r²SCAN+rVV10 predicts that La3NbO4Br6 [P63/m] has a formation energy of -2.81 eV per atom. r²SCANh predicts that Cu<sub>18</sub>Sc<sub>17</sub>MoO<sub>36</sub> [P-3m1, No. 164] has a formation energy of -2.57 eV per atom. r²SCAN gives V<sub>2</sub>Co [I4/mmm, No. 139] a formation energy of -0.08 eV per atom. r²SCAN+rVV10 predicts that BaZn<sub>2</sub>O<sub>3</sub> [I4/mmm, No. 139] has a formation energy of -2.06 eV per atom. r²SCAN predicts that Ti5Al2CN2 [R-3m] has a formation energy of -1.22 eV per atom. GGA-PBEsol predicts that BaRh2Si9 [C2/c] has a formation energy of -0.47 eV per atom. r²SCAN+rVV10 predicts that GaAlAsP [Pmm2, No. 25] has a formation energy of -0.56 eV per atom. r²SCANh predicts that Zn8GaO5(BO3)2(OH)3 [C2] has a formation energy of -1.71 eV per atom.